orthorhombic PrScO$_3$ | r²SCAN (remark: without LO-TO splitting) | highest zone-center phonon frequency: 670 cm⁻¹
CsPd2Se3 (R-3m) | r2SCAN+rVV10 (remark: without LO-TO splitting) | highest zone-center phonon frequency: 243 cm⁻¹
antiperovskite Mg$_3$AsN (Pm$\bar{3}$m) | r2SCAN+rVV10 (remark: without LO-TO splitting) | highest zone-center phonon frequency: 567 cm⁻¹
WO(SeO3)2 (P1) | r2SCAN+rVV10 (remark: without LO-TO splitting) | highest zone-center phonon frequency: 967 cm⁻¹